DFT results

DFT-PBEsol gives rhombohedral Cs₂K₂ZnSb₂ [#166] a formation energy from the elements of -0.41 eV atom⁻¹.
DFT-r2SCAN predicts that Cd2Hg8Se3STe6 [Pm] has a formation energy from the elements of -0.26 eV atom⁻¹.
OFR2 gives tetragonal Hf₂In₄Ga [#127] (remark: doubtful: it includes the strain energy of another functional's geometry) a formation energy from the elements of -0.27 eV atom⁻¹.
r2SCAN+SOC predicts that monoclinic AgAu₇CuSn₂ [#8] (remark: doubtful: it includes the strain energy of another functional's geometry) has a formation energy from the elements of -0.02 eV atom⁻¹.
DFT-PBEsol gives double perovskite Ba₂NiMoO₆ a formation energy from the elements of -2.33 eV atom⁻¹.
DFT-HSE06 predicts that C15 LaIr₂ has a formation energy from the elements of -0.79 eV atom⁻¹.
r2SCAN+D4 predicts that trigonal Ag₄CuIn [#156] has a formation energy from the elements of 0.08 eV atom⁻¹.
MACE-MPA-0 (machine-learned potential) predicts that CsAlSe2 [C2/c] has a formation energy from the elements of -1.21 eV atom⁻¹.
SCAN predicts that monoclinic Mg₅STe₂Se₂ [#8] (remark: doubtful: it includes the strain energy of another functional's geometry) has a formation energy from the elements of -1.28 eV atom⁻¹.
AM05 gives monoclinic Zr₂VCoCu₂ [#12] a formation energy from the elements of -0.13 eV atom⁻¹.
SevenNet-l3i5 (machine-learned potential) gives tetragonal V₅Cr₃ [#123] a formation energy from the elements of -0.13 eV atom⁻¹.
MACE-MPA-0 (machine-learned potential) gives hexagonal Y₃RhPd₂Ga₃ [#189] a formation energy from the elements of -0.90 eV atom⁻¹.